First-principles data

At the r2SCAN on HSE06 geometries level, N on C's site next to a vacancy of C in 3C-SiC (F-43m) (3C polytype, charge 0, spin 1/2, about Cs symmetry, nucleus: Si with 4 C at 1.88 to 1.89 Å, 3.05 Å from the atom with the most spin, mean of 2 alike) (remark: the isotropic part lacks core polarization) shows an isotropic hyperfine constant a(²⁹Si) of -9.83 MHz and an anisotropic HF interaction constant b for ²⁹Si (defined by A∥ = a + 2b) of -1.38 MHz. According to r2SCAN on HSE06 geometries, interstitial Ta (Taᵢ) in beta-trisilicon tetranitride (charge -2, spin 1/2, about C1 symmetry, nucleus: Si with 4 N at 1.73 to 1.76 Å, 3.51 Å from the atom with the most spin) (remark: a lower, rearranged state exists; the isotropic part lacks core polarization) has an isotropic hyperfine constant a(²⁹Si) of -9.40 MHz and an anisotropic HF interaction constant b for ²⁹Si (defined by A∥ = a + 2b) of -0.28 MHz. According to r2SCAN on HSE06 geometries, a C–N defect pair (C_O–N_O) in α-quartz silicon(IV) oxide (charge 0, spin 1/2, about C1 symmetry, nucleus: Si with 4 O at 1.61 Å, 4.4 Å from the atom with the most spin) (remark: the isotropic part lacks core polarization) has an isotropic hyperfine constant a(²⁹Si) of -8.37 MHz and an anisotropic HF interaction constant b for ²⁹Si (defined by A∥ = a + 2b) of -0.67 MHz. At the r2SCAN on HSE06 geometries level, interstitial Rh (Rhᵢ) in diamond cubic elemental silicon (Fd3̄m) (charge 0, spin 1/2, about C2v symmetry, nucleus: Si with 4 Si at 2.36 to 2.39 Å and 1 Rh at 2.73 Å, 2.73 Å from the atom with the most spin, mean of 4 alike) (remark: sensitive to the k-mesh; rough, as it's sensitive to the k-mesh; the isotropic part lacks core polarization) shows an isotropic hyperfine constant a(²⁹Si) of -7.24 MHz and an anisotropic HF interaction constant b for ²⁹Si (defined by A∥ = a + 2b) of -2.91 MHz. At the DD-PBE0 on HSE06 geometries level, a C–vacancy defect pair (C_Si–v_Si) in zinc-blende SiGe (F4̄3m) (an ordered alloy, charge +1, spin 1/2, about Cs symmetry, nucleus: Si with 4 Ge at 2.39 to 2.44 Å, 5.63 Å from the atom with the most spin) (remark: sensitive to the k-mesh; the isotropic part lacks core polarization) shows an isotropic hyperfine constant a(²⁹Si) of -14.1 MHz and an anisotropic HF interaction constant b for ²⁹Si (defined by A∥ = a + 2b) of -2.59 MHz. According to r2SCAN on HSE06 geometries, a vacancy of O in Si2N2O (Cmc21) (charge -1, spin 1/2, about C1 symmetry, nucleus: Si with 3 N at 1.79 to 1.83 Å and 1 Si at 2.38 Å, 2.38 Å from the atom with the most spin) (remark: the isotropic part lacks core polarization) has an isotropic hyperfine constant a(²⁹Si) of -9.51 MHz and an anisotropic HF interaction constant b for ²⁹Si (defined by A∥ = a + 2b) of -18.5 MHz. At the PBEsol on HSE06 geometries level, a Si–vacancy defect pair (Si_Ga–v_Ga) in wurtzite gallium mononitride (P6₃mc) (charge -1, spin 1/2, about C1 symmetry, nucleus: Si with 4 N at 1.69 to 1.81 Å, part of the defect, 5.15 Å from the atom with the most spin) (remark: the isotropic part lacks core polarization) shows an isotropic hyperfine constant a(²⁹Si) of -0.40 MHz and an anisotropic HF interaction constant b for ²⁹Si (defined by A∥ = a + 2b) of -0.12 MHz.